Crystal, Symmetry, Functional, Result, experiment
Hf1 Mg1 Pd1, P4/nmm, DFT-r2SCAN, net magnetization 0.00 μ_B/atom, -
β-Si3N4, -, Boltzmann equation in r2SCAN, "off-diagonal share of the lattice thermal conductivity at 300 K from r2SCAN Boltzmann transport 0.09 %; ratio of maximum to minimum directional lattice thermal conductivity at 300 K from the Boltzmann transport equation with the r2SCAN functional 2.35; lattice contribution to the thermal conductivity along the least conducting axis at 300 K, calculated by solving the BTE with the r²SCAN functional 133.54 W/m-K; average frequency-normalised phonon linewidth at 300 K (Boltzmann transport, r2SCAN) 0.18 %; isotropic average of the lattice thermal conductivity tensor at 300 K (Boltzmann transport, r2SCAN meta-GGA) 193.81 W/m-K; mean phonon thermal conductivity κph at 300 K and 20 nm grain size calculated with the r2SCAN functional 24.27 W/m-K", "thermal conductivity 29 W/(m K) (ceramic, hot-pressed sintered body)"
Co9 Sc2 Th1, R-3m, DFT-r2SCAN, volume 13.9 Å³ per atom, -
In1 N1 O1 Zn1, Pca21, G₀W₀@r2SCAN (with r2SCAN's spin-orbit coupling added), "calculated min. direct gap (G0W0, incl. SOC) 1.29 eV; calculated energy difference between the lowest direct and fundamental quasiparticle gaps (G₀W₀ including spin–orbit coupling) 0.03 eV", -
Cd1 Mg2 Te3, Cc, r2SCAN with independent particles and G0W0's gap, Abbe number Vd 13.2; spread in the absorption edge across light polarizations 0.03 eV; ion-clamped dielectric constant within the independent-particle approximation (IPA) 5.27; theoretical maximum solar cell efficiency for a film 30 nm thick 0.507 %; absorption coefficient at 589 nm 0.00 per μm, -
Sr2SnO4, P42/ncm, DFT-r2SCAN, heat of formation -2.64 eV/atom, -
Ta2WRu, Fm-3m, DFT-r2SCAN, volume 16.2 Å³ per atom, -
Al3 Fe8, R-3m, DFT-r2SCAN, largest site-resolved magnetic moment 2.70 μ_B; μ0M 1.72 T; abs(P(EF)) 69 %; energy gain of the FM state over the most stable alternative spin configuration 19 meV per magnetic atom, -